Simulation summary

r2SCAN meta-GGA gives Nb-doped Σ11 (113)[1-10] symmetric tilt grain boundary in fcc Rh (solute concentration at the boundary of 1 atom/0.84 nm²) (remark: this method missed its lab check) a segregation energy from a substitutional site in bulk Rh (negative if bound) (most stable site) of -0.05 eV.
r2SCAN meta-GGA gives germanium at the coincidence-lattice interface of rhodium (111) with the aluminum-terminated (0001) face of α-phase Al2O3 (Rh replaced by a solute atom 3.2 Å from the interface, coverage one solute per 0.75 nm², 3 and 1 surface cells matched, relative rotation 30°, Al2O3 strained -2.2% and -2.2%) (remark: not checked against measurements; an idealized interface, with no sites tried inside the Al2O3; the cell's two interfaces act on each other across the thin layer; the host has moments that may be an artifact) a segregation energy from a substitutional site in bulk Rh (negative if bound) of -0.33 eV.